DFT results

At the r2SCAN+rVV10 with HSE06 band edges level, a selenium self-interstitial in MgAl$_2$Se$_4$ (R$\bar{3}$m) (in the growth that favours it most) (remark: further charges may be stable) shows a formation energy with the Fermi level at midgap of 1.68 eV.